## 1T-tin(IV) selenide [P-3m1, No. 164]
r2SCAN+rVV10 results
remark: doubtful: it includes the strain energy of another functional's geometry
relative energy E<sub>rel</sub> (reference: P21/c structure): -92.20 meV atom⁻¹

## C6N4 [P-43m]
r2SCAN+D3(BJ) results
remark: doubtful: two programs disagree under rVV10
relative energy E<sub>rel</sub> (reference: P21/c structure): -275.0 meV atom⁻¹

## BF<sub>2</sub> [P4<sub>2</sub>/mnm, No. 136]
TM results
remark: doubtful: it includes the strain energy of another functional's geometry
relative energy E<sub>rel</sub> (reference: P21/c structure): 1203 meV atom⁻¹

## ReO3-type tungsten(VI) oxide
PET-OMAD-S (machine-learned potential) results
relative energy E<sub>rel</sub> (reference: P21/c structure): 21.04 meV atom⁻¹

## 1T-platinum diselenide
RPA@r2SCAN results
relative energy E<sub>rel</sub> (reference: P21/c structure): -96.12 meV atom⁻¹